DFT results

β-gallium oxide (space group C2/m, #12), Mn substituting for Ga (MnGa), oct. Ga site, charge state 0, 2S = 4; PBEsol; Mn self-force constant along the softest principal axis 12.3 eV/Å²; Mn self-force constant in the principal direction of intermediate stiffness 21.5 eV/Å²; on-site force constant of Mn along the stiffest direction 22.4 eV/Å²